[HSE06 on r2SCAN geometries] InGaZnO4 in the amorphous phase, Ga atom (bonded to 4 O; 3.99 Å from the defect) (the lower in coupling of 2 such) at an O vacancy (charge 0; the missing O was bonded to 1 In, 1 Ga and 2 Zn; nearest metals Ga at 1.8 Å, In at 2.3 Å, Zn at 2.5 Å, Zn at 2.5 Å and Zn at 3.2 Å) (remark: such values missed their lab check; a learned potential made the glass): ⁷¹Ga NMR quadrupolar coupling parameter C_Q = 8.3 MHz